When an O-site vacancy in Ba₄B₂ON₄ (Cmce) is calculated with r2SCAN with HSE06 band edges (remark: further charges may be stable), the (2+/+) charge transition level above the VBM is 1.84 eV, the (2+/+) charge transition level below the CBM is 2.16 eV, the (+/0) charge transition level above the VBM is 3.22 eV and the donor ionization energy (+/0) is 0.78 eV.
We ran r2SCAN with HSE06 band edges on Li substituting for Mg in Al₂Mg₃Si₃O₁₂ garnet (growth conditions giving the lowest defect formation energy) (remark: further charges may be stable) and found that its formation energy at the VBM for charge state 0 is 1.72 eV and its formation energy at the VBM for charge state -1 is 3.38 eV.
We ran hybrid DFT (HSE06) on a random alloy of Cu₂ZnSi₀.₀₈₃Ge₀.₉₁₇Te₄ (I4̄2m) and found that its calculated band-gap energy is 0.39 eV.
We ran DFT (r2SCAN) on a neutral Ge-site vacancy in melilite-type ZnSr₂Ge₂OS₆ (under germanium-rich conditions) and found that its formation energy is 3.09 eV.
When N vacancy in Mg3BiN (Pm-3m) (in the growth that favours it most) is calculated with r2SCAN with HSE06 band edges (remark: further charges may be stable), the E_form (EF at midgap) is -0.05 eV.
We ran r2SCAN with HSE06 band edges on In on Zr's site in ZrO2 (Pca21) (remark: further charges may be stable) and found that its unpaired-electron count n_unp at a net charge of +1 is 0.00, its unpaired-electron count n_unp at a net charge of 0 is 1 and its unpaired-electron count n_unp at a net charge of -1 is 0.00.
We ran r2SCAN+rVV10 on Sb₈Se₃S₉ (P1̄) and found that its enthalpy of formation is -0.31 eV atom⁻¹.
We ran r2SCAN+rVV10 on NbO2Cl (Pnma) and found that its energy above hull (E_hull) is 11 meV per atom, its atomization energy per atom is 5.97 eV atom⁻¹ and its density is 4.19 g/cm³.
When the (10-1) surface of Bi3SbS6 (P21/m) (ending in S over Bi, from the bulk band edges) is calculated with hybrid DFT (HSE06), the ionization potential (IP) is 5.87 eV.
When a (001) slab of copper gallium sulfide CuGa₂S₄ (P4̄2m) (top layer a half layer of Cu, then 2 S) is calculated with DFT (r2SCAN), the electron work function is 5.97 eV.
When a (104̄) slab of indium tin oxide In₄Sn₃O₁₂ (P1) (top layer O, then 4 O, from the bulk band edges) is calculated with DFT (r2SCAN), the ionization potential (IP) is 7.20 eV.
When a (100) slab of Hf-Al compound Hf₂Al (I4/mcm) (top layer a half layer of Al, then Hf) is calculated with DFT (r2SCAN), the outward relaxation of surface Al atoms relative to the slab center is 0.06 Å.
We ran DFT (r2SCAN) on a (101) slab of Fe-Pd-Pt compound FePd₃Pt₄ (I4/mmm) (top layer a half layer of Fe, then Pt) and found that its sphere-integrated magnetisation of the outermost iron atoms is 3.54 μ_B, its sphere-integrated magnetisation of the outermost platinum atoms is 0.32 μ_B and its sphere-integrated magnetisation of the outermost palladium atoms is 0.17 μ_B.
When a (101̄1) slab of gadolinium hydride GdH₃ (P3̄c1) (top layer 2 H, then H and Gd) is calculated with DFT (r2SCAN), the isotropic surface stress f (tensile positive) is 0.8 N/m.
When a (010) slab of Y-Pd-In compound Y₅Pd₂In₄ (Pbam) (top layer a half layer of Y, then In and Y) is calculated with DFT (r2SCAN), the isotropic surface stress f (tensile positive) is 0.9 N/m.
We ran r2SCAN with HSE06 band edges on S substituting for F in Pr₅Si₂O₁₇Se₃F (P1̄) (remark: further charges may be stable; 4f levels left out) and found that its (3+/2+) charge transition level above the VBM is 1.57 eV, its (3+/2+) charge transition level below the CBM is 4.02 eV, its (2+/+) charge transition level above the VBM is 1.78 eV, its (2+/+) charge transition level below the CBM is 3.80 eV, its (+/-) charge transition level above the VBM is 2.34 eV and its (+/-) charge transition level below the CBM is 3.25 eV.
We ran r2SCAN with HSE06 band edges on Ag substituting for Si in β-Si₃N₄ (P6₃/m) (growth conditions giving the lowest defect formation energy) and found that its formation energy at the VBM for charge state +1 is 8.54 eV, its formation energy at the VBM for charge state 0 is 8.96 eV, its formation energy at the VBM for charge state -1 is 10.26 eV, its formation energy at the VBM for charge state -2 is 12.49 eV and its formation energy at the VBM for charge state -3 is 15.92 eV.
We ran DFT (r2SCAN) on the (110) surface of Mg2CoIr5B2 (P4/mbm) (ending in half a plane of Co over MgIr2) and found that its isotropic surface stress f (tensile positive) is 2.3 N/m.
We ran DFT (r2SCAN) on the (100) surface of HoNiSi2 (Cmcm) (ending in HoNiSi2 over HoNiSi2) and found that its isotropic surface stress f (tensile positive) is 1.9 N/m.
We ran r2SCAN with HSE06 band edges on N substituting for O in sodium gallium oxide NaGaO₂ (Pna2₁) (crystallographic site 4a located at 0.11, 0.16, 0.44) and found that its unpaired-electron count n_unp at a net charge of +1 is 2, its unpaired-electron count n_unp at a net charge of 0 is 1 and its unpaired-electron count n_unp at a net charge of -1 is 0.00.
When a complex of a Ge-site vacancy and As substituting for Ge in argutite (GeO₂) is calculated with DFT (r2SCAN) (remark: the host may rearrange around As_Ge–v_Ge(0); As_Ge–v_Ge can rearrange into a lower defect; the host may rearrange around v_Ge(-1); v_Ge can rearrange into a lower defect), the binding energy (positive if bound) for As_{Ge} (q = +1) + V_{Ge} (q = -1) ⇌ (As_{Ge}–V_{Ge}) (q = 0) is 0.97 eV.
We ran hybrid DFT (HSE06) on a Si-site vacancy in Ga₂BaSi₂O₈ (C2/c) (8f site at (0.08, 0.36, 0.52)) and found that its (2+/+) charge transition level above the VBM is 1.60 eV, its (2+/+) charge transition level below the CBM is 4.40 eV, its (+/0) charge transition level above the VBM is 2.34 eV, its donor ionization energy (+/0) is 3.66 eV, its (0/2-) charge transition level above the VBM is 3.19 eV and its (0/2-) charge transition level below the CBM is 2.80 eV.
When a (101̄4) slab of barium manganese platinum oxide Ba₃Mn₂PtO₉ (R3̄m) (top layer a half layer of Mn₂O₂, then 2 O, from the bulk band edges) is calculated with hybrid DFT (HSE06), the electron affinity (EA) is 3.46 eV.
We ran hybrid DFT (HSE06) on an O-site vacancy in calcium aluminum oxide Ca₂Al₂O₅ (Ima2) (8c site (0.01, 0.75, 0.24)) (remark: further charges may be stable) and found that its spectral width of the emission at T = 300 K (h⁺ capture, initial q = +1) is 0.79 eV.